First-principles data

| crystal | symmetry | system | theory | surface energy [J/m2] |
|---|---|---|---|---|
| Pd2GeSi | Pmn21 | (100) surface, 3.5 Å film | PET-OMat-S (machine-learned potential) | 1.0 |